{"compound": "nickel (Ni)", "space_group": "Fm-3m, cubic", "system": "solute element Ag at the (111)-oriented free surface, unreconstructed, with the B step (close-packed, with a triangular microfacet), on the vicinal (332) surface with terraces 11.3 Å wide, one Ag per 7.3 Å of step, with Ag attached to the step as an adatom", "method": "DFT-PBEsol", "local magnetic moment on Ag [μB]": 0.0}